Simulation summary

* diamond cubic silicon (Fd-3m, no. 227), V_{Si}–Se_{Si} center, charge +1, spin 1/2, about Cs symmetry, nucleus: Si with 4 Si at 2.35 to 2.36 Å, 5.92 Å from the atom with the most spin, mean of 2 alike: DD-PBE0 on HSE06 geometries local spin population from Voronoi analysis 0.016 electrons